First-principles data

We ran DFT (PBE) on the V_Ti× defect in a sheet of Se2Ti (supercell size: 36 atoms, chemical potential limit: Ti-rich) (remark: doubtful) and found that its formation energy is 5.77 eV. We ran DFT (PBEsol) on a neutral N vacancy in WMoN2 (P63/mmc) (32-atom cell, from the pure elements) and found that its formation energy is 1.37 eV. When the B_i× defect in LiPt6Zn (P4/mmm, tetragonal) (32-atom supercell, elemental reference states) is calculated with DFT (PBEsol), the formation energy is 0.59 eV. When the V_Sn× defect in ordered Si0.5Ge0.25Sn0.25 (P3m1, trigonal) (36-atom supercell, elemental reference states) is calculated with MACE-MPA-0 (machine-learned potential), the formation energy is 1.98 eV. When the v_O× defect in Na3O4V (I-42m, tetragonal) ((001) biaxial strain ε = +2.4%, 32-atom cell, relative to the pure elements) is calculated with r2SCAN meta-GGA (remark: doubtful: it includes the strain energy of another functional's geometry), the formation energy is 5.24 eV. When the V_Ir× defect in A15 IrNb3 (supercell size: 32 atoms, chemical potential limit: Nb-rich) is calculated with r2SCAN meta-GGA, the formation energy is 3.62 eV. When a neutral As vacancy in Li3As (P6/mmm) (32-atom cell, As-rich) is calculated with MACE-MPA-0+D3(BJ) (machine-learned potential), the formation energy is 3.55 eV. We ran PBE+D3(BJ) on the V_Mo× defect in MoO2S2W (P-6m2, hexagonal) (24-atom supercell, elemental reference states) and found that its formation energy is 4.16 eV. When the Ti_i× defect in Ti (Fm-3m, cubic) (36-atom supercell, elemental reference states) is calculated with r2SCAN meta-GGA, the formation energy is 2.71 eV. When the V_Mo× defect in MoSe2Te2Zr (Pm, monoclinic) (24-atom supercell, elemental reference states) is calculated with rev-vdW-DF2, the formation energy is 3.25 eV. We ran PET-OMat-S (machine-learned potential) on the V_Ge× defect (site 2 of 2) in C3Ge2Pb (P3m1, trigonal) (24-atom supercell, elemental reference states) and found that its formation energy is 3.92 eV. When the Cu_Zn× defect in Be4CuZn (F-43m, cubic) (48-atom supercell, elemental reference states) is calculated with SevenNet-l3i5 (machine-learned potential), the formation energy is -0.69 eV. We ran DFT (PBEsol) on a neutral N vacancy in Ge2N2O (Cmc21) (30-atom cell, from the pure elements) (remark: doubtful) and found that its formation energy is 2.83 eV. We ran DFT (PBEsol) on the Y_Sc× defect in O3ScY (C2/m, monoclinic) (30-atom supercell, elemental reference states) and found that its formation energy is 0.08 eV. When the V_Ge× defect (site 1 of 2) in CGeSi2 (P3m1, trigonal) (32-atom supercell, elemental reference states) is calculated with DFT (PBEsol) (remark: doubtful), the formation energy is -1.38 eV. We ran rev-vdW-DF2 on a neutral Ti-on-Au antisite in β-Ti3Au (Pm-3n) (32-atom cell, Ti-rich) (remark: doubtful: it includes the strain energy of another functional's geometry) and found that its formation energy is 0.59 eV. We ran DFT (PBEsol) on the Sb_As× defect in AsIn3Sb2 (Cm, monoclinic) (30-atom supercell, elemental reference states) (remark: doubtful: it includes the strain energy of another functional's geometry) and found that its formation energy is 0.06 eV. We ran PET-OMAD-S (machine-learned potential) on a neutral In-on-Al antisite in In2GaAlO6 (R3) (40-atom cell, from the pure elements) and found that its formation energy is 4.19 eV. When the H_i× defect in β-N4Si3 (P63/m, hexagonal) (supercell size: 28 atoms, chemical potential limit: Si-rich) is calculated with r2SCAN meta-GGA (remark: doubtful: it includes the strain energy of another functional's geometry), the formation energy is 4.21 eV. We ran SevenNet-0 (machine-learned potential) on the V_Cd× defect in a sheet of CdCl2 (supercell size: 36 atoms, chemical potential limit: Cd-rich) and found that its formation energy is 3.50 eV. When a neutral Si-on-Ti antisite in Ti2SiGe (C2/m) (28-atom cell, from the pure elements) is calculated with r2SCAN meta-GGA (remark: doubtful: the cell's symmetry or starting geometry may have kept it from a lower structure), the formation energy is 1.67 eV. We ran PET-OMat-S (machine-learned potential) on the C_i× defect in AlCNbTi (P-3m1, trigonal) (32-atom supercell, elemental reference states) and found that its formation energy is 1.27 eV. When a neutral O vacancy in 2H-CuAlO2 (P63/mmc) (32-atom cell, from the pure elements) is calculated with MACE-MPA-0 (machine-learned potential), the formation energy is 6.07 eV. We ran revPBE+D3 on the V_S× defect in ordered CdS0.5Se0.5 (P3m1, trigonal) (36-atom supercell, elemental reference states) (remark: doubtful: it includes the strain energy of another functional's geometry) and found that its formation energy is 3.12 eV.